Simulation summary

Ca5CrSe6 (C2/m) by HSE06 hybrid DFT => average Cr-site bond length (6 nearest neighbors) 2.817 angstrom
CrOF2 (C2/c) by r2SCAN meta-GGA => average Cr-site bond length (6 nearest neighbors) 1.870 angstrom
Zr2CrWN4 (C2/m) by r2SCAN meta-GGA => average Cr-site bond length (6 nearest neighbors) 2.108 angstrom
chromium vanadium sulfide (CrV2S6) (C2/m) by r2SCAN+D3(BJ) => average Cr-site bond length (6 nearest neighbors) 2.318 angstrom
chromium bromide (CrBr2) (C2/m) by rVV10 => average Cr-site bond length (6 nearest neighbors) 2.728 angstrom
Mg2ScCrO6 (C2/m) by r2SCAN meta-GGA => average Cr-site bond length (6 nearest neighbors) 1.876 angstrom